Task: estimate the r2SCAN meta-GGA result for LaPd$_{5}$P$_{2}$ (lanthanum palladium phosphide) [Immm, orthorhombic].
Answer: reflectivity for light of wavelength 450 nm 44 %, reflectivity for light of wavelength 550 nm 42 %, reflectivity for light of wavelength 633 nm 48 % and reflectivity for light of wavelength 650 nm 48 %

Task: estimate the r2SCAN meta-GGA result for Hf$_{2}$Zr$_{2}$Ti$_{3}$ intermetallic [C2/m, monoclinic].
Answer: reflectivity for light of wavelength 450 nm 56 %, reflectivity for light of wavelength 550 nm 56 %, reflectivity for light of wavelength 633 nm 61 % and reflectivity for light of wavelength 650 nm 61 %

Task: estimate the r2SCAN meta-GGA result for Mg$_{3}$Rh$_{2}$Ag$_{2}$ intermetallic [Cmmm, orthorhombic].
Answer: reflectivity for light of wavelength 450 nm 54 %, reflectivity for light of wavelength 550 nm 62 %, reflectivity for light of wavelength 633 nm 66 % and reflectivity for light of wavelength 650 nm 66 %

Q: What does r2SCAN meta-GGA give for TlCuPaS$_{4}$ (thallium copper protactinium sulfide) [P2$_{1}$/m, monoclinic]?
A: The reflectivity for light of wavelength 450 nm is 29 %, the reflectivity for light of wavelength 550 nm is 40 %, the reflectivity for light of wavelength 633 nm is 40 % and the reflectivity for light of wavelength 650 nm is 39 %.